α-cristobalite SiO₂ (101) with silanol number αOH = 4.9 nm⁻² (single silanols), C atom (in C13H17Hf; bonded to 3 H and C; one of 2 alike) of the adsorbed product of the step O-H* + Hf(MeCp)2Me(OMe) → O-Hf(MeCp)2Me* + MeOH, surface coverage 0.61 nm⁻² by r2SCAN ΔSCF on r2SCAN+rVV10 geometries (remark: its lab check passed, but had no case like this; the product may have lower forms) → C 1s core-electron binding energy (CEBE) from the adsorbate-free substrate's vacuum level on a scale anchored to one measured line 290.18 eV